{"formula": "PtNi2Ag3O6", "sg": "C2/m, no. 12", "case": "neutral Ni_Ag (site 1 of 2), supercell size: 36 atoms", "xc": "r2SCAN", "remark": "doubtful", "density of states within about 0.4 eV of the Fermi level [states/eV per atom]": 0.278, "spin polarisation near the Fermi level [%]": 87.79, "net spin moment of the cell [μB]": 8, "largest spin moment on one atom [μB]": 1.485}
{"formula": "Cd3PCl3", "sg": "Pm, no. 6", "xc": "B3LYP", "calculated widest gap near the Fermi level [eV]": 2.160, "calculated gap between filled and empty levels [eV]": 2.160, "measured": "Cd3PCl3 (phase not stated): optical gap 2.7 eV (UV-visible absorption)"}
{"formula": "SnS2", "sg": "R-3m", "case": "Fe substituting for Sn (site 1 of 2), 1 in 12", "xc": "LDA+U", "remark": "doubtful: the moment doesn't fit the electron count, so bands are partly filled on this k-mesh", "net spin moment of the cell [μB]": 2.209, "largest spin moment on one atom [μB]": 2.843}
{"formula": "SrGa2B2O7", "sg": "Cmcm, no. 63", "case": "neutral Va_Ga, supercell size: 48 atoms", "xc": "r²SCAN+D3(BJ)-ATM", "calculated widest gap near the Fermi level [eV]": 3.439, "calculated gap between filled and empty levels [eV]": 0.235}
{"formula": "MgZrSb", "sg": "P4/nmm, no. 129", "case": "(100)-oriented surface, 10.8 Å slab", "xc": "WC", "density of states within about 0.2 eV of the Fermi level [states/eV per atom]": 0.511}
{"formula": "MoSi2-type Ti2Pd", "sg": "I4/mmm, no. 139", "case": "As_Ti, substituted fraction x = 1/18", "xc": "r2SCAN", "substitution energy [eV]": -0.42}
{"formula": "Fe2Ni5", "sg": "R-3m, no. 166", "xc": "r2SCAN", "net magnetic moment [μB per atom]": 1.30}
{"formula": "Hf2IrAl3", "sg": "R-3m", "case": "neutral Hf-on-Al antisite, 24-atom cell", "xc": "r2SCAN", "mean outward shift of the defect site's first shell of neighbours [Å]": 0.060, "largest shift of a host atom [Å]": 0.143}
{"formula": "Zr5NbPt2", "sg": "P-4m2, no. 115", "xc": "r2SCAN", "density of states within about 0.4 eV of the Fermi level [states/eV per atom]": 0.925}
{"formula": "La5Sb3Br", "sg": "P63/mcm", "case": "neutral Sb-on-Br antisite, 36-atom cell", "xc": "r2SCAN", "density of states within about 0.4 eV of the Fermi level [states/eV per atom]": 0.747}
{"formula": "ZrNbSe2Te2", "sg": "P2/m, no. 10", "case": "neutral Va_Se, supercell size: 24 atoms", "xc": "rVV10", "density of states within about 0.4 eV of the Fermi level [states/eV per atom]": 0.524}
{"formula": "C14 MgIr2", "case": "neutral Mg_Ir (6-fold site), Ir-rich environment, 36 atoms per supercell", "xc": "MACE-MPA-0 (machine-learned potential)", "formation energy [eV]": 0.54}
{"formula": "As2OS2", "sg": "P1", "case": "sheet, 1 layer", "xc": "PBEsol+D3(BJ)", "calculated band gap [eV]": 1.83}
{"formula": "K4CuAgSb2", "sg": "C2/m, no. 12", "xc": "r2SCAN", "volume [Å³ per atom]": 33.3}
{"formula": "Ta2CrSe4Te2", "sg": "P3m1", "case": "Cl substituting for Se (site 4 of 4), 6.25% Cl", "xc": "rVV10", "remark": "doubtful", "density of states within about 0.4 eV of the Fermi level [states/eV per atom]": 0.543, "spin polarisation near the Fermi level [%]": -1.01, "largest spin moment on one atom [μB]": 1.903}
{"formula": "CaMgHg2Zn3S7", "sg": "Cm, no. 8", "xc": "MACE-MPA-0 (machine-learned potential)", "shear modulus (Hill average) [GPa]": 16.66, "Young's modulus (Hill average) [GPa]": 45.25, "highest zone-centre vibration of the computed cell [cm⁻¹]": 335.6, "energy of mixing from Mg2Hg2Zn3S7 and Ca2Hg2Zn3S7 in the Cm structure [meV/atom]": 4.582, "Poisson's ratio (Hill average)": 0.358, "longitudinal speed of sound in a polycrystal [km/s]": 4.138}